a (010)-oriented monoclinic Au3Si2Y surface (C2/m) (Au3Si2Y-terminated, with Au3Si2Y beneath) was studied in DFT-r2SCAN, where its mean in-plane tensile surface stress equals 1.2 N/m.
Within DFT-r2SCAN, a (001)-oriented Cu2Sb-type AlGeMn surface (Al-terminated, with Ge beneath) is found to have a mean in-plane tensile surface stress of 0.5 N/m.
Within DFT-r2SCAN, a (103)-oriented tetragonal MnP2Pd7 surface (I4/mmm) (terminated by a half layer of Pd, with Pd and Pd beneath) is found to have a mean in-plane tensile surface stress of 1.3 N/m.
Within DFT-r2SCAN, a (10-10)-oriented trigonal Mn2NiO6 surface (P-31m) (MnO2-terminated, with NiO2 beneath) is found to have a mean in-plane tensile surface stress of -1.7 N/m.
Within DFT-r2SCAN, the (110) surface of Th3Tl5 (Cmcm) (ending in Tl over Tl and 2 Th) is found to have a mean in-plane tensile surface stress of 0.5 N/m.
Within r2SCAN+rVV10, a (010)-oriented monoclinic KS2Sb surface (C2/c) (K-terminated, with Sb beneath) is found to have a mean in-plane tensile surface stress of 0.2 N/m.
a (100)-oriented monoclinic AgP2 surface (P21/c) (Ag-terminated, with P beneath) was studied in DFT-r2SCAN, where its mean in-plane tensile surface stress equals -0.8 N/m.
Within DFT-r2SCAN, the (201) surface of Ti2Ta2C3 (C2/m) (ending in Ti over C) is found to have a mean in-plane tensile surface stress of 2.3 N/m.
a (010)-oriented monoclinic AsBiSe surface (C2/m) (AsBiSe-terminated, with AsBiSe beneath) was studied in r2SCAN+rVV10, where its mean in-plane tensile surface stress equals 0.0 N/m.
The (010) surface of CsScUSe5 (Cmcm) (ending in 2 Se over Cs) was studied in r2SCAN+rVV10, where its mean in-plane tensile surface stress equals 0.1 N/m.
Within DFT-r2SCAN, a (0001)-oriented hexagonal O2SY2 surface (P-3m1) (O-terminated, with Y beneath) is found to have a mean in-plane tensile surface stress of 4.3 N/m.
Within DFT-r2SCAN, a (001)-oriented alpha-LaS2 surface (P21/c) (LaS-terminated, with S beneath) is found to have a mean in-plane tensile surface stress of -0.3 N/m.
Within DFT-r2SCAN, a (001)-oriented tetragonal As2CePd2 surface (I4/mmm) (terminated by a half layer of Pd, with As beneath) is found to have a mean in-plane tensile surface stress of 0.2 N/m.
Within DFT-r2SCAN, a (001)-oriented tetragonal IrNi surface (I41/amd) (IrNi-terminated, with IrNi beneath) is found to have a mean in-plane tensile surface stress of 3.0 N/m.
a (010)-oriented monoclinic Si4Ti3Y2 surface (P21/c) (terminated by a half layer of Ti, with Si beneath) was studied in DFT-r2SCAN, where its mean in-plane tensile surface stress equals 0.5 N/m.
a (0001)-oriented hexagonal Ga3Ti5 surface (P63/mcm) (terminated by a half layer of Ti, with Ti3Ga3 beneath) was studied in DFT-r2SCAN, where its mean in-plane tensile surface stress equals 0.8 N/m.